Calculated properties

DFT (r2SCAN) gives cubic SmZn intermetallic (Pm-3m) a density of 7.56 g/cm³, an energy above competing phases of -19 meV/atom and a states at Fermi level of 1.14 per eV per atom.

DFT (r2SCAN) predicts that monoclinic TlAu(SeO4)2 (C2/m) has a density of 6.09 g/cm³, an energy above competing phases of 21 meV/atom and a cohesive energy of 3.36 eV/atom.

r2SCAN+D3 gives trigonal SbAsBr6 (P31c) a density of 3.98 g/cm³.

DFT (r2SCAN) predicts that tetragonal SrTl2Sn intermetallic (P4/mmm) has a density of 8.56 g/cm³, an energy above competing phases of 64 meV/atom, a cohesive energy of 2.64 eV/atom and a states at Fermi level of 0.54 per eV per atom.

r2SCAN+rVV10 predicts that tetragonal NbNBr2 (P4bm) has a density of 4.34 g/cm³, an energy above competing phases of 383 meV/atom and a cohesive energy of 4.31 eV/atom.

DFT (r2SCAN) gives CsGeIO6 (P312) a density of 4.70 g/cm³, an energy above competing phases of 28 meV/atom and a cohesive energy of 3.69 eV/atom.

vdW-DF3-opt2 predicts that hexagonal sodium tin phosphide (NaSnP) (P63mc) has a density of 3.77 g/cm³ and an energy above competing phases of -39 meV/atom.

DFT (r2SCAN) predicts that LaBN2 (Cmc21) has a density of 5.49 g/cm³, an energy above competing phases of 56 meV/atom and a cohesive energy of 6.43 eV/atom.

DFT (r2SCAN) predicts that delafossite AgScO2 (R-3m) has a density of 5.57 g/cm³, an energy above competing phases of -32 meV/atom and a cohesive energy of 5.64 eV/atom.

r2SCAN+rVV10 gives BiOAt (P4/nmm) a density of 9.36 g/cm³ and an energy above competing phases of -25 meV/atom.

DFT (r2SCAN) gives tetragonal barium palladium hydride (BaPdH2) (P4/mmm) a density of 6.41 g/cm³, an energy above competing phases of 36 meV/atom, a cohesive energy of 3.26 eV/atom and a states at Fermi level of 0.41 per eV per atom.

DFT (r2SCAN) gives Sr2IrH6 (Fm-3m) a density of 5.58 g/cm³, an energy above competing phases of 10 meV/atom, a cohesive energy of 3.43 eV/atom and a states at Fermi level of 0.14 per eV per atom.

DFT (r2SCAN) predicts that MgCd2MoO6 (R3) has a density of 6.32 g/cm³, an energy above competing phases of 57 meV/atom and a cohesive energy of 4.60 eV/atom.

r2SCAN+D4 gives AlPS4 (P-42c) a density of 2.12 g/cm³ and an energy above competing phases of -19 meV/atom.

r2SCAN+rVV10 gives LiZrRuRh (F-43m) a density of 8.48 g/cm³, an energy above competing phases of 141 meV/atom, a cohesive energy of 5.39 eV/atom and a states at Fermi level of 0.43 per eV per atom.

DFT (r2SCAN) predicts that rhombohedral potassium magnesium tantalum oxide (K2MgTa2O7) (R-3m) has a density of 4.12 g/cm³, an energy above competing phases of 217 meV/atom and a cohesive energy of 5.99 eV/atom.

r2SCAN+rVV10 gives K3LiI4 (R3m) a density of 3.13 g/cm³, an energy above competing phases of 36 meV/atom and a cohesive energy of 2.85 eV/atom.

r2SCAN+D4 gives trigonal platinum hafnium selenide (PtHf2Se6) (P-3m1) a density of 7.73 g/cm³ and an energy above competing phases of 3 meV/atom.

DFT (r2SCAN) gives monoclinic Ba2Pb(BO3)2 (C2/m) a density of 6.07 g/cm³, an energy above competing phases of 26 meV/atom and a cohesive energy of 5.94 eV/atom.

DFT (r2SCAN) predicts that HfH (P42/mmc) has a density of 12.09 g/cm³, an energy above competing phases of -14 meV/atom and a states at Fermi level of 0.35 per eV per atom.

rev-vdW-DF2 predicts that rhombohedral NH4GeI3 (R3m) has a density of 3.74 g/cm³ and an energy above competing phases of 46 meV/atom.

DFT-PBEsol predicts that tetragonal ScMoGeH (I4/mmm) has a density of 6.75 g/cm³ and a states at Fermi level of 0.47 per eV per atom.

r2SCAN+rVV10 gives cubic potassium hexachlorotellurate(IV) (Fm-3m) a density of 2.75 g/cm³, an energy above competing phases of 15 meV/atom and a cohesive energy of 2.87 eV/atom. Experimentally, K2TeCl6 (phase not stated) has a density of 2.645 g/cm³.

DFT (r2SCAN) gives cubic YPd2Cd intermetallic (Fm-3m) a density of 9.01 g/cm³, a cohesive energy of 4.10 eV/atom and a states at Fermi level of 0.472 per eV per atom.